Task: estimate the PBE0-D3(BJ) result for gaseous CoI (remark: spin-orbit coupling is treated only roughly).
Answer: d(Co-I), centre to ligand 2.386 angstrom, partial charge on the central Co from IAO population analysis 0.48 e and QTAIM charge on the central Co 0.45 e

Q: What does ωB97X-D3(BJ) give for the gas-phase protolysis CoCp2 + HI → CoCpI + CpH?
A: The Co–I internuclear separation for the new bond in the first-listed product is 2.43 angstrom, the BO_Mayer(Co–I) of the new bond in product 1 is 1.13, the Hirshfeld atomic charge of cobalt in product 1 is 0.26 e, the d(H–C) of the new bond in the second product is 1.11 angstrom and the Mayer bond order (MBO) of the newly formed H–C bond in the second product is 0.92.

Task: estimate the ωB97X-D3(BJ) result for gaseous CoI3⁻ (quartet, anion of: cobalt triiodide).
Answer: distance between the central Co atom and a coordinating I atom 2.531 angstrom and iodine–cobalt–iodine angle 120 degrees